First-principles data

We ran r²SCAN on Nb7Ir6 (R-3m) and found that its DOS(EF) (with SOC) is 0.74 per eV per atom and its binding energy per atom relative to free atoms (SOC included) is 6.92 eV atom⁻¹.